Within derived from HSE06, and from the study of doping limits (r2SCAN, against HSE06's band edges), SrMg2Sb2 in P-3m1, No. 164 is found to have a width of the Fermi-level window between the doping limits of 2.13 eV.

GaAlAsP in R3m was studied in derived from HSE06, and from the study of doping limits (r2SCAN, against HSE06's band edges), where its width of the Fermi-level window between the doping limits equals 2.69 eV.

Within derived from HSE06, and from the study of doping limits (r2SCAN+rVV10, against HSE06's band edges), AgHg2GaS4 in I-42m, No. 121 is found to have a width of the Fermi-level window between the doping limits of 0.77 eV.

Within derived from HSE06, and from the study of doping limits (r2SCAN+rVV10, against HSE06's band edges), ordered Mg0.25Hg0.75Te in P-43m, No. 215 is found to have a width of the Fermi-level window between the doping limits of 1.01 eV.

lautite (CuAsS) in Pnma, No. 62 was studied in derived from HSE06, and from the study of doping limits (r2SCAN, against HSE06's band edges), where its width of the Fermi-level window between the doping limits equals 2.06 eV.

Within derived from HSE06, and from the study of doping limits (r2SCAN, against HSE06's band edges), Tb2Ti2O5S2 in I4/mmm, No. 139 is found to have a width of the Fermi-level window between the doping limits of 2.28 eV.

Within derived from HSE06, and from the study of doping limits (r2SCAN, against HSE06's band edges), Ag2CuPS4 in I-4, No. 82 is found to have a width of the Fermi-level window between the doping limits of 1.52 eV.

As2Te2S in R-3m, No. 166 was studied in derived from HSE06, and from the study of doping limits (r2SCAN+rVV10, against HSE06's band edges), where its width of the Fermi-level window between the doping limits equals 0.41 eV.